At the r²SCAN+rVV10 with HSE06 band edges level, $\mathrm{Ni_{In}}$ in Ag$_{2}$InAlTe$_{4}$ [I$\bar{4}$, tetragonal] shows an unpaired-spin count for q = 0 of 3 and an unpaired-spin count for q = -1 of 2.
According to r²SCAN with HSE06 band edges, Ti on Al's site in AgAlO2 [P63/mmc] (remark: further charges may be stable) has an unpaired-spin count for q = +1 of 0.00 and an unpaired-spin count for q = 0 of 1.
At the r²SCAN with HSE06 band edges level, $\mathrm{Co_{i}}$ in CaCo$_{2}$O$_{4}$ [Pnma, orthorhombic] shows an unpaired-spin count for q = +2 of 3, an unpaired-spin count for q = +1 of 4, an unpaired-spin count for q = 0 of 5 and an unpaired-spin count for q = -1 of 4.
According to r²SCAN with HSE06 band edges, $\mathrm{Si_{Sb}}$ in Ba$_{2}$LaSbO$_{6}$ [R$\bar{3}$, rhombohedral] has an unpaired-spin count for q = +3 of 0.00, an unpaired-spin count for q = +2 of 1, an unpaired-spin count for q = 0 of 1 and an unpaired-spin count for q = -1 of 0.00.
At the r²SCAN+rVV10 with HSE06 band edges level, $\mathrm{Li_{i}}$ in PtS$_{2}$ [R$\bar{3}$m, rhombohedral] (remark: further charges may be stable) shows an unpaired-spin count for q = +1 of 0.00 and an unpaired-spin count for q = 0 of 1.
According to r²SCAN with HSE06 band edges, interstitial H in BaWO4 [P21/c] has an unpaired-spin count for q = +1 of 0.00, an unpaired-spin count for q = 0 of 1 and an unpaired-spin count for q = -1 of 0.00.
At the r²SCAN with HSE06 band edges level, interstitial Ag in alpha-quartz SiO2 [P3221] (remark: further charges may be stable) shows an unpaired-spin count for q = +2 of 1, an unpaired-spin count for q = +1 of 0.00 and an unpaired-spin count for q = -1 of 0.00.
According to r²SCAN with HSE06 band edges, $\mathrm{C_{O}}$ in monazite-type BiPO$_{4}$ [P2$_{1}$/c, monoclinic] (4e site (0.35, 0.6, 0.04)) (remark: further charges may be stable) has an unpaired-spin count for q = +4 of 0.00, an unpaired-spin count for q = 0 of 0.00, an unpaired-spin count for q = -1 of 1 and an unpaired-spin count for q = -2 of 0.00.
At the r²SCAN with HSE06 band edges level, $\mathrm{Ce_{Zn}}$ in ZnGa$_{2}$O$_{4}$ [Imma, orthorhombic] (remark: further charges may be stable) shows an unpaired-spin count for q = +2 of 0.00 and an unpaired-spin count for q = +1 of 1.
At the r²SCAN+rVV10 with HSE06 band edges level, $\mathrm{Co_{Mg}}$ in MgZnTe$_{2}$ [P$\bar{4}$m2, tetragonal] (remark: further charges may be stable) shows an unpaired-spin count for q = 0 of 3 and an unpaired-spin count for q = -1 of 2.
At the r²SCAN with HSE06 band edges level, $\mathrm{V_{Ti}}$ in cubic SrTiO$_{3}$ [Pm$\bar{3}$m, cubic] (remark: The perfect crystal gains by a distortion that a defect or a carrier set off in another calculation, so it is probably unstable at 0 K, and these numbers are for the undistorted form) shows an unpaired-spin count for q = +2 of 0.00, an unpaired-spin count for q = +1 of 1, an unpaired-spin count for q = 0 of 0.00 and an unpaired-spin count for q = -4 of 0.00.
According to r²SCAN+rVV10 with HSE06 band edges, Hg vacancy in Mg3HgTe4 [P-43m] has an unpaired-spin count for q = -1 of 1 and an unpaired-spin count for q = -2 of 0.00.
According to r²SCAN with HSE06 band edges, $\mathrm{V_{Sc}}$ in Ba$_{3}$Sc$_{4}$O$_{9}$ [R$\bar{3}$m, rhombohedral] (Wyckoff position 6c at (0, 0, 0.28)) (remark: further charges may be stable) has an unpaired-spin count for q = +3 of 0.00, an unpaired-spin count for q = +2 of 1, an unpaired-spin count for q = +1 of 0.00 and an unpaired-spin count for q = -3 of 0.00.
At the r²SCAN with HSE06 band edges level, $\mathrm{F_{O}}$ in double perovskite La$_{2}$ZnTiO$_{6}$ (4e site (0.34, 0.22, 0.04)) (remark: further charges may be stable) shows an unpaired-spin count for q = +1 of 0.00 and an unpaired-spin count for q = 0 of 1.
According to r²SCAN with HSE06 band edges, $\mathrm{W_{Mg}}$ in wolframite-type MgWO$_{4}$ (remark: further charges may be stable) has an unpaired-spin count for q = +4 of 0.00, an unpaired-spin count for q = +3 of 1, an unpaired-spin count for q = +2 of 2, an unpaired-spin count for q = +1 of 3 and an unpaired-spin count for q = 0 of 2.
According to r²SCAN+rVV10 with HSE06 band edges, $\mathrm{V_{Hg}}$ in Mg$_{2}$HgSe$_{3}$ [Cc, monoclinic] has an unpaired-spin count for q = +2 of 0.00, an unpaired-spin count for q = -1 of 1 and an unpaired-spin count for q = -2 of 0.00.
At the r²SCAN with HSE06 band edges level, $\mathrm{Cl_{S}}$ in Li$_{4}$P$_{2}$S$_{6}$ [P$\bar{3}$m1, trigonal] (Wyckoff 6i, at 0.23 0.77 0.24 in direct coordinates) shows an unpaired-spin count for q = +1 of 0.00, an unpaired-spin count for q = 0 of 1 and an unpaired-spin count for q = -1 of 0.00.
At the r²SCAN with HSE06 band edges level, $\mathrm{O_{F}}$ in TmMoO$_{4}$F [C2/m, monoclinic] (remark: further charges may be stable) shows an unpaired-spin count for q = +1 of 0.00, an unpaired-spin count for q = 0 of 1 and an unpaired-spin count for q = -1 of 0.00.
According to r²SCAN with HSE06 band edges, C on As's site in BaMgAsF [P4/nmm] has an unpaired-spin count for q = 0 of 1 and an unpaired-spin count for q = -1 of 0.00.
According to r²SCAN with HSE06 band edges, $\mathrm{S_{Cd}}$ in Cd$_{4}$BeS$_{5}$ [I$\bar{4}$, tetragonal] (remark: further charges may be stable) has an unpaired-spin count for q = +2 of 0.00, an unpaired-spin count for q = +1 of 1, an unpaired-spin count for q = 0 of 0.00 and an unpaired-spin count for q = -2 of 0.00.
At the r²SCAN with HSE06 band edges level, $\mathrm{W_{Ta}}$ in Ta$_{2}$Pt$_{3}$Se$_{8}$ [Pbam, orthorhombic] (remark: further charges may be stable) shows an unpaired-spin count for q = +1 of 0.00 and an unpaired-spin count for q = 0 of 1.
At the r²SCAN with HSE06 band edges level, $\mathrm{H_{i}}$ in CaSeO$_{4}$ [I4$_{1}$/a, tetragonal] shows an unpaired-spin count for q = +1 of 0.00, an unpaired-spin count for q = 0 of 1 and an unpaired-spin count for q = -1 of 0.00.
At the r²SCAN with HSE06 band edges level, $\mathrm{Mn_{Ca}}$ in larnite (Ca$_{2}$SiO$_{4}$) (4e site (0.02, 0.0, 0.3)) shows an unpaired-spin count for q = +2 of 3, an unpaired-spin count for q = +1 of 4, an unpaired-spin count for q = 0 of 5 and an unpaired-spin count for q = -3 of 4.
According to r²SCAN with HSE06 band edges, $\mathrm{Zr_{La}}$ in rhombohedral LaGaO$_{3}$ (remark: further charges may be stable) has an unpaired-spin count for q = +1 of 0.00 and an unpaired-spin count for q = 0 of 1.
According to r²SCAN+rVV10 with HSE06 band edges, $\mathrm{Se_{i}}$ in CdZnSe$_{2}$ [Pmn2$_{1}$, orthorhombic] has an unpaired-spin count for q = +1 of 1 and an unpaired-spin count for q = 0 of 0.00.
At the r²SCAN+rVV10 with HSE06 band edges level, Cl on S's site in GeS2 [P42/nmc] shows an unpaired-spin count for q = +1 of 0.00, an unpaired-spin count for q = 0 of 1 and an unpaired-spin count for q = -1 of 0.00.
According to r²SCAN with HSE06 band edges, Au vacancy in AgAuF4 [I4/mcm] (remark: further charges may be stable) has an unpaired-spin count for q = +1 of 0.00, an unpaired-spin count for q = 0 of 1, an unpaired-spin count for q = -1 of 2 and an unpaired-spin count for q = -2 of 1.
According to r²SCAN with HSE06 band edges, N on S's site in stannite Cu2CdSnS4 [I-42m] has an unpaired-spin count for q = 0 of 1 and an unpaired-spin count for q = -1 of 0.00.
According to r²SCAN with HSE06 band edges, $\mathrm{Al_{Si}}$ in CaSi$_{2}$O$_{5}$ [P$\bar{1}$, triclinic] (Wyckoff site 1a, x = 0, y = 0, z = 0) (remark: further charges may be stable) has an unpaired-spin count for q = 0 of 1 and an unpaired-spin count for q = -1 of 0.00.
According to r²SCAN with HSE06 band edges, Al on Hf's site in HfZr3O8 [I-42m] has an unpaired-spin count for q = +3 of 0.00, an unpaired-spin count for q = +2 of 1, an unpaired-spin count for q = +1 of 0.00 and an unpaired-spin count for q = -1 of 0.00.
At the r²SCAN+rVV10 with HSE06 band edges level, $\mathrm{V_{Cl}}$ in C$_{11}$H$_{16}$Cl$_{3}$N$_{5}$Pd [P$\bar{1}$, triclinic] (Wyckoff 2i, at 0.33 0.46 0.28 in direct coordinates) shows an unpaired-spin count for q = +1 of 0.00, an unpaired-spin count for q = 0 of 1 and an unpaired-spin count for q = -1 of 0.00.
At the r²SCAN with HSE06 band edges level, $\mathrm{Al_{Mg}}$ in Cu$_{2}$MgSiSe$_{2}$S$_{2}$ [Fmm2, orthorhombic] (remark: further charges may be stable) shows an unpaired-spin count for q = +1 of 0.00 and an unpaired-spin count for q = 0 of 1.